Simulation summary

Calculations on an O atom (bonded to 2 Ga and 2 Zn; 3.09 Å from the defect) at an O vacancy holding one H (charge -1; as H on metal; the missing O was bonded to 2 In and 2 Zn; nearest metals Zn at 1.7 Å, Zn at 1.9 Å, In at 2.7 Å, In at 2.7 Å and Ga at 3.2 Å) in a-InGaZnO4 (cooling rate 270 K/ps) with r2SCAN meta-GGA (remark: not checked against measurements; a learned potential made the glass; metals trap two of the electrons, and in HSE06 such forms are almost never as stable as charge +1; includes a lasting rearrangement of the glass; without the cell's charged background, about 0.2 eV higher per unit of positive charge; with the core hole its sign may differ) yield an O 1s BE shift (initial state only) vs. mean O BE of the defect-free film of 0.84 eV and an initial-state chemical shift of the O 1s XPS binding energy from the same atom's defect-free value of 0.02 eV.